Calculated properties

crystal, space group, case, method, result
WPt, Pmma, -, HISS, density of states within about 0.4 eV of the Fermi level 0.341 states/eV per atom; shear modulus (Hill average) 187.7 GPa; Young's modulus (Hill average) 477.7 GPa; highest zone-centre vibration of the computed cell 200.9 cm⁻¹; Poisson's ratio (Hill average) 0.272; longitudinal speed of sound in a polycrystal 5.341 km/s
orthorhombic HfMo₂N, #65, -, HSE03, volume 14.4 Å³/atom
hexagonal Al₃N₂As, #186, constrained to the Ga₃N₂As lattice, DFT (LDA), density of states within about 0.4 eV of the Fermi level 0.170 states/eV per atom
orthorhombic MgZn₄SeTe₄, #44, +2.4% [001] uniaxial strain, M06-SX, calculated band gap 2.29 eV